formula & symmetry & system & method & remark & result \\
\hline
gas-phase reaction Cr(hfac)3 + H2O → Cr(OH)(hfac)2 + Hhfac & - & hfac: hexafluoroacetylacetonato & transition-state theory on r2SCAN-D4//PBE0-D3(BJ) & not checked against measurements; the saddle lies below the separated products; the barrier from the reactants' complex may be much higher & log10 of the rate per molecule in s⁻¹ under 100 Pa of the co-reactant (200 °C) -8.2; log10 of the rate per molecule in s⁻¹ under 100 Pa of the co-reactant (300 °C) -6.2; log10 of the rate per molecule in s⁻¹ under 100 Pa of the co-reactant (400 °C) -4.9 \\
Pt$_{3}$Ti & Pm$\bar{3}$m, no. 221 & coherent twin interface on the (111) plane & LDA on r2SCAN geometries & not checked against measurements & fault energy -47.1 mJ/m² \\
amorphous Ga-Zn-O with Ga:Zn = 1:1 & - & O atom (bonded to 2 Ga and 1 Zn at 1.86 to 1.98 Å), defect-free quenched configuration #1 & r2SCAN & such values missed their lab check; a learned potential made the glass & quadrupole coupling C_Q of ¹⁷O 5.07 MHz; field-gradient asymmetry η 0.55 \\
hydroxylated m-HfO$_{2}$($\bar{1}$11) surface (OH coverage: 2.3 nm⁻² terminal, 2.3 nm⁻² bridging) & - & band of the symmetric C-H stretch of CH2 bonded to C and S (one mode per cell) at the reacting site after the step OH* + EtSH → SEt* + H2O, 1.3 nm² per periodic cell & PBEsol & not checked against measurements; the product may have lower forms & infrared intensity (per cell, field normal to the surface) 2.8 km/mol \\
decomposition of surface-bound CHC to surface-bound C2 and hydrogen adatom on Ru(10$\bar{1}$5) & - & - & RPBE//rev-vdW-DF2 & not checked against measurements & reaction energy (each species adsorbed separately) 0.05 eV \\
zinc oxide & - & H–vacancy complex ($\mathrm{H_{i}}$–$\mathrm{V_{Zn}}$), charge 0, spin 1/2, about C1 symmetry, nucleus: Zn with 4 O at 1.94 to 2.00 Å, 2.0 Å from the atom with the most spin, the lower in isotropic coupling's size of 2 such & HSE06 & the isotropic part lacks core polarization & principal ⁶⁷Zn hyperfine value (smallest in size) -15.5 MHz; principal ⁶⁷Zn hyperfine value (middle in size) -17.1 MHz; principal ⁶⁷Zn hyperfine value (largest in size) -21.3 MHz \\
InGaZnO$_{4}$ in a low-density amorphous state at 5.53 g/cm³ & - & Zn atom (bonded to 4 O at 1.93 to 2.07 Å) (the higher in coupling of 2 such), defect-free quenched configuration #7 & r2SCAN with semicore states & such values missed their lab check; a learned potential made the glass & quadrupole coupling C_Q of ⁶⁷Zn 21.2 MHz \\
amorphous In-Ga-O with In:Ga = 3:1 & - & O atom (bonded to 3 In and 1 Ga; 3.97 Å from the defect) at interstitial H (charge +1; as a hydroxyl; nearest metals In at 2.5 Å, In at 2.7 Å, In at 2.7 Å, In at 2.9 Å and In at 3.0 Å) & r2SCAN & not checked against measurements; a learned potential made the glass; includes a lasting rearrangement of the glass; without the cell's charged background, about 0.2 eV higher per unit of positive charge; with the core hole its sign may differ & initial-state O 1s binding-energy shift (relative to its element's mean in the defect-free film) 0.17 eV; initial-state O 1s binding-energy shift (relative to the same atom without the defect) -0.04 eV \\
aqueous deprotonation C$_{2}$HO$_{4}$⁻ → C$_{2}$O$_{4}$²⁻ + H⁺ & - & ligand, in any protonation state: oxalate & LC-ωPBE-D3(BJ)/SMD//B3LYP-D4 with no outer waters and a literature proton hydration energy & the same calculation in ωB97M-V/SMD missed its lab check; the method's mean absolute error on like measurements is 3.8 log units & pKa at 25 °C 10.1 \\
N on O's site in amorphous In-Ga-Zn oxide (In:Ga:Zn = 5:1:3) & - & charge 0, with N bonded to Zn at 1.93 Å, Zn at 2.02 Å, In at 2.27 Å & r2SCAN & a learned potential made the glass & Bader charge of that N -1.19 e \\
BeTe & F-43m & twin lamella three spacings thick on (111), both faces together & r2SCAN & not checked against measurements & fault energy 23.4 mJ/m²; fault energy before relaxation 25.3 mJ/m² \\
reaction Ta(CH3NCH2)(N(CH3)2)* → Ta(N(CH3)2)* + CH3NCH2* on Al-terminated Al3Ta(110) & - & - & r2SCAN+rVV10//rev-vdW-DF2 & the same calculation in rev-vdW-DF2 missed its lab check; a much lower path may exist & activation barrier from the adsorbed reactant 2.08 eV \\
a Ge dangling bond (backed by two O and one Ge) near the interface of GeO2 on Ge(001) (model 2) & - & 1.1 Å into the amorphous GeO2 from interface 1, total charge 0, reaction: Ge• + H2 → Ge-H + H & HISS + transition-state theory with a kT/h prefactor & one path at one site in one model; not checked against measurements & log10 of the zero-point-corrected forward rate per second (at 125 °C) -0.1; log10 of the zero-point-corrected forward rate per second (at 400 °C) 5.5 \\
antipolar orthorhombic (Pbca) Hf0.5Zr0.5O2 with Al on 6.25% of the cation sites and compensating vacancies on 1.56% of the O sites & - & clamped to the polar phase's (111) plane at 0% biaxial strain, in its own lowest orientation, one quasi-random Hf15Zr15Al2O63 cell & r2SCAN+rVV10 & - & volume per cation site 32.93 Å³; mean in-plane stress (positive if tensile) 0.0 GPa \\
wurtzite AlN with 33.3% Ca and 16.7% V on the cation sublattice & - & zero stress, one Al$_{24}$Ca$_{16}$V$_{8}$N$_{48}$ special quasirandom structure (SQS) & r2SCAN+rVV10 & - & longitudinal sound speed along c at open circuit 7.78 km/s \\
β-Si3N4(0001) with 6.0 NH2 and 6.0 NH per nm² & - & etch step (*N)2(*NH)Si(NH2) + HF(g) → (*N)(*NH)SiF(NH2) + *NH (HF breaking the Si-N back bond (to *N), with a neighbouring group of the surface as the proton's relay), 1.50 nm² cell & rev-vdW-DF2//r2SCAN+rVV10 & r2SCAN+rVV10 missed its lab check on barriers & activation barrier (from the adsorbed state) 1.90 eV; transition-state energy (relative to the separated reactants) 1.19 eV \\
an isolated pair of neutral Si and Pt atoms & - & lowest electronic state found & scalar-relativistic r2SCAN & - & highest occupied orbital energy (0.25 Å apart) -4.39 eV; highest occupied orbital energy (0.3 Å apart) -3.87 eV; highest occupied orbital energy (0.35 Å apart) -4.48 eV; highest occupied orbital energy (0.4 Å apart) -5.44 eV; highest occupied orbital energy (0.45 Å apart) -5.72 eV; highest occupied orbital energy (0.5 Å apart) -5.99 eV \\
the gas-phase dissociation InF2Cl⁻ → InFCl + F⁻ & - & - & ωB97M-V//ωB97X-D3(BJ) & not checked against measurements & dissociation energy at 0 K 3.54 eV \\
N$_{2}$H$_{4}$* decomposition to 2 NH$_{2}$* on the (110) surface of molybdenum already carrying 1.7 cyclopentadienyl (Cp) groups per square nanometer & - & slab cell with a surface area of 1.75 nm² & harmonic transition-state theory on r2SCAN+rVV10//rev-vdW-DF2 & the same calculation in rev-vdW-DF2 missed its lab check on clean surfaces' barriers & log10 of the forward rate constant in s⁻¹ (200 °C) 10.7; log10 of the forward rate constant in s⁻¹ (300 °C) 11.2; log10 of the forward rate constant in s⁻¹ (400 °C) 11.6; log10 of the backward rate constant in s⁻¹ (300 °C, per site at unit coverages) -15.5 \\
adlayer of atomic Si on Si-terminated HfSi(210) (axes b < c < a) & - & slab cell with a surface area of 1.07 nm² & optB88-vdW//rev-vdW-DF2 & not checked against measurements & mean formation energy per adsorbate (0.9 per nm², against SiH4(g) and H2(g)) 0.05 eV; mean formation energy per adsorbate (15.0 per nm², against SiH4(g) and H2(g)) -0.18 eV; mean formation energy per adsorbate (16.8 per nm², against SiH4(g) and H2(g)) -0.05 eV; mean formation energy per adsorbate (18.7 per nm², against SiH4(g) and H2(g)) 0.09 eV \\
hydrogen-terminated Si-face 4H-SiC(0001) surface (one H on each surface Si) & - & band of the Si-H stretch of SiH bonded to three C (the higher in wavenumber of 2 such; 2 modes per cell) at the reacting site after the step Si-H* + HfCl4 → Si-HfCl3* + HCl, 1.0 nm² per periodic cell & PBEsol & the product may have lower forms & harmonic wavenumber (intensity-weighted mean) 2155 cm-1 \\
otherwise H-covered Si(110) & - & gain peak (mostly the antisymmetric stretch of H bonded to two Si) in the infrared difference spectrum (after less before, reacting groups only, field normal to the surface, 20 cm-1 line width) of the step SiH2CH3* → SiH* + CH4(g) (at two bonded surface atoms (Si-SiH2CH3 and Si-H)), 1.3 nm² cell & r2SCAN+rVV10 & not checked against measurements; this method's intensities are noisy on Si and Ge, and weak ones by twofold or more; the product may have lower forms & infrared intensity gained (per cell, as that of one line of the same height) 57 km/mol \\
Co & P63/mmc & randomly placed interstitial H atoms, 6.2 per 100 lattice sites, begun with parallel moments, atoms at rest, averaged over directions, two spin channels in parallel & r2SCAN + Kubo-Greenwood on PBEsol geometries & not checked against measurements; the extrapolation to zero broadening is over 20% unsure; may be somewhat high, as the method gives the perfect crystal a resistivity too; spin mixing could raise it; functionals differ widely on it; this functional tends to overestimate metals' moments & residual resistivity 9.2 μΩ cm; residual resistivity per defect concentration 1.5 μΩ cm per % of sites \\
GaN(0001) surface precovered with 3/4 ML OH and 1/4 ML H$_{2}$O atop Ga, with 7.6 HF per nm² then adsorbed & - & 1.05 nm² slab cell & r2SCAN+rVV10 & a rebuilt layer, which a real surface needn't reach; the polar slab has an unscreened field; the starting surface has a lower form & highest occupied level of the slab's upper half (relative to vacuum) -7.43 eV; lowest unoccupied level of the slab's upper half (relative to vacuum) -3.82 eV \\
RuF4* on RuAl(100) (Al-terminated) with 11.2 F per nm² pre-adsorbed & - & surface cell area 1.07 nm² & r2SCAN+rVV10//rev-vdW-DF2 & the same calculation in rev-vdW-DF2 missed its lab check on clean surfaces; the surface itself rearranges; the layer rearranges into a higher form than its reference, and a lower one may exist & adsorption energy (negative if bound) -5.55 eV; change in adsorption energy from the clean surface (positive if weaker) 2.94 eV \\
gaseous Ga(allyl)Me2 & - & name: (allyl)dimethylgallium & ωB97X-D3(BJ) & - & Hirshfeld charge on the Ga atom 0.48 e; Hirshfeld charge on the allyl ligand -0.15 e; Hirshfeld charge on each methyl ligand -0.17 e \\
Si-Ge bond breaking by HF(aq) in SiGe modeled as a Si(GeH$_{3}$)F$_{2}$-GeH$_{3}$ cluster & - & 3 added explicit waters, c(etchant) = 1 mol/L, along the associative path & ωB97M-V/SMD//B3LYP-D4 & this method missed its lab check & electronic energy of the reactant complex relative to the separated reactants -27.7 kJ/mol; electronic energy of the first transition state relative to the separated reactants (Si-F forms and H transfer) -19.9 kJ/mol; electronic energy of the first intermediate relative to the separated reactants (adduct) -39.4 kJ/mol; electronic energy of the second transition state relative to the separated reactants (Si-Ge breaks) 11.5 kJ/mol; electronic energy of the second intermediate relative to the separated reactants (with the bond broken and a new group on the center) 7.5 kJ/mol; electronic energy of the third transition state relative to the separated reactants (2 H transfers) 8.2 kJ/mol \\
gas-phase dissociative ionization e⁻ + B(CH2SiMe3)Cl2 → B(CH2SiMe3)Cl + Cl⁺ + 2 e⁻ & - & - & r2SCAN-D4//ωB97X-D3(BJ) & not checked against measurements & thermochemical threshold energy at 0 K 18.11 eV \\
α-quartz germanium dioxide & - & Si replacing O & HSE06 & this charge state isn't settled & distance from the Si atom to its nearest neighbour, O (charge +4) 1.60 Å; displacement of the Si atom from the lattice site (charge +4) 1.61 Å; distance from the Si atom to its nearest neighbour, O (charge +3) 1.61 Å; displacement of the Si atom from the lattice site (charge +3) 1.55 Å; distance from the Si atom to its nearest neighbour, O (charge +2) 1.58 Å; displacement of the Si atom from the lattice site (charge +2) 2.35 Å \\
orthorhombic tungsten dioxide & - & - & rev-vdW-DF2 & - & energy of a P21/c structure above this one 0.003 eV/atom \\
Au_4/θ-TaN(0001):NH (1 ML, on the next N sites) & - & most stable horizontal arrangement & PBEsol & an idealized termination & shortest Au-Au distance within the cluster 2.51 Å; shortest distance to a surface H atom 2.13 Å; net Bader charge on the cluster -0.53 e; net Hirshfeld spin moment on the cluster 0.0 μB; adhesion energy against the free cluster frozen in this shape (positive if bound) 1.35 eV \\
(0001) facet of LaF$_{3}$ & - & reaction La(SCH3)* + 2 F* → La vacancy + LaF2(SCH3)(g) at a top La atom (originally bonded to 9 F), 1.33 nm² slab cell & rev-vdW-DF2//r2SCAN+rVV10 & not checked against measurements & desorption energy of the etch product 5.62 eV \\